DFT results

| Formula | Space group | System | Functional | Result |
|---|---|---|---|---|
| SnMnI4 | P2/c, No. 13 | - | r²SCAN+rVV10 | largest atomic moment 4.56 μB; magnetisation 0.00 T; lead of parallel spins over the best other order -2 meV per magnetic atom |
| Mo5Ge3 | I4/mcm, No. 140 | (211)-oriented surface | r2SCAN | surface energy 1.92 J/m² |
| ordered ZnSe0.875S0.125 | F-43m, No. 216 | phosphorus dopant on a selenium site | r²SCAN, against HSE06's band edges | defect's donor level, below the conduction-band bottom 2.25 eV; defect's acceptor level, above the valence-band top 0.26 eV; defect's deepest level, from the nearer band edge 0.26 eV |
| NbMnPd6 | P4/mmm | - | r2SCAN | elongation of the equilibrium shape 1; flatness of the equilibrium shape 1.13; mean surface energy of the equilibrium shape 1.848 J/m²; formation energy of a 5 nm particle -0.231 eV per atom; sphericity of the equilibrium shape 0.95 |